Within r²SCAN+rVV10, triclinic C₂₄H₂₀Mn₃N₁₀O₁₀ (P1̄) is found to have a magnetisation μ0M of 0.086 T. Within r²SCAN, MgCo (P4/nmm) is found to have a magnetisation μ0M of 0.67 T and a spin polarization at EF of -47 %. monoclinic RbTiSnCl₆ (C2) was studied in r²SCAN+U+rVV10, where its magnetisation μ0M equals 0.043 T. ScZrCoSi2 (C2/m) was studied in r²SCAN, where its magnetisation μ0M equals 0.074 T and its spin polarization at EF equals 27 %. Sc4Hf2Zr (Immm) was studied in r²SCAN, where its magnetisation μ0M equals 0.072 T and its spin polarization at EF equals -8 %. Within r²SCAN, trigonal HfMnAs₂ (P3̄m1) is found to have a magnetisation μ0M of 0.63 T and a spin polarization at EF of 0.0 %. tetragonal Cs₂KCr₂Cl₇ (I4/mmm) was studied in r²SCAN+U+rVV10, where its magnetisation μ0M equals 0.28 T and its spin polarization at EF equals 100 %. Within r²SCAN+rVV10, rhombohedral K₄NaPa₃Se₈ (R3̄m) is found to have a magnetisation μ0M of 0.099 T and a spin polarization at EF of 100 %. Within r²SCAN+rVV10, Cs2RhNp2Se6 (P-1) is found to have a magnetisation μ0M of 0.23 T and a spin polarization at EF of 100 %. rhombohedral MgRh₂RuO₆ (R3) was studied in r²SCAN, where its magnetisation μ0M equals 0.22 T. Within r²SCAN, tetragonal Cu₂AsS₄ (I4̄2m) is found to have a magnetisation μ0M of 0.053 T and a spin polarization at EF of -30 %. Within r²SCAN, tetragonal Ca₃Sn₂ (P4/mbm) is found to have a magnetisation μ0M of 0.038 T and a spin polarization at EF of 60 %.